Calculated properties

Formula; Symmetry; Theory; Remark; ΔHf [eV atom⁻¹]
Mg2La2Ag2Si3Ge; C2; vdW-DF2; -; -0.4
Rb2PdF3Cl; No. 38; SevenNet-l3i5 (machine-learned potential); -; -2.0
Au2SnS3; No. 9; PBEsol+D3(BJ); doubtful: it includes the strain energy of another functional's geometry; -0.1
NbVTa2; Fm-3m; OFR2; -; 0.0
BaGaSi; No. 47; MACE-MPA-0 (machine-learned potential); -; -0.5
ZrNbCu2Si4; No. 99; r²SCAN; -; -0.5
La2Zn2GeSn; P-6m2; r²SCAN; -; -0.7
MgMo2Pt3; No. 123; r²SCAN; -; -0.5
Sc3GaN; P63/mmc; GGA-PBEsol; -; -1.1
RbY2TlSe4; No. 187; PBEsol+SOC; doubtful: it includes the strain energy of another functional's geometry; -1.5
Cd2Mg2STe3; No. 156; HSE; -; -0.9
IrRh2Pt; I4/mmm; HSE; doubtful: it includes the strain energy of another functional's geometry; 0.0
GaAlSb2; No. 26; GGA-PBEsol; -; -0.1
VMnZn; No. 107; MACE-MPA-0 (machine-learned potential); -; -0.1
MgNiAgIn; No. 216; HSE; -; -0.2
Ge5SSe2Te2; No. 107; MACE-MPA-0 (machine-learned potential); -; -0.1
Cs2KMoF6; No. 225; HSE; -; -2.8
MoRu2Co; No. 123; PET-OMat-S (machine-learned potential); -; 0.0
CoSnSi; P21/m; GGA-PBEsol; -; -0.3
Hf3Rh6Zn2Ga; Immm; GGA-PBEsol; -; -0.8
CaPdAlSi2; No. 119; LDA; doubtful: it includes the strain energy of another functional's geometry; -0.7
ScAlCO; No. 166; GGA-PBEsol; -; -1.8
Be2PN3; No. 36; PET-MAD-S 1.6+D3(BJ) (machine-learned potential); -; -1.3
Ag3Si; No. 65; r²SCAN; -; 0.2
TiGa; No. 123; PET-OMAD-S (machine-learned potential); -; -0.1
CdHg3Se3Te; No. 8; r²SCAN; -; -0.3
HfTaN2; No. 194; r²SCAN; -; -1.5
Mg3STe2; P-3m1; GGA-PBEsol; -; -1.0
RhCu2Ga; P4/mmm; r²SCAN-L; -; -0.3
LaAlCO; No. 166; rSCAN; doubtful: it includes the strain energy of another functional's geometry; -1.7
Sc4GaB3O12; No. 2; MACE-MPA-0 (machine-learned potential); -; -2.8
PdPtAgIn; No. 139; GGA-PBEsol; -; -0.3